Compound; Space group; Method; DOS within ~0.2 eV of EF [states/eV per atom]; max. atomic spin moment ms [μB]; Maximum on-site orbital magnetic moment (absolute value) [μB]
CeCu2Sn2; I4/mmm, tetragonal; PBEsol+SOC; 2.120; 0.641; 0.786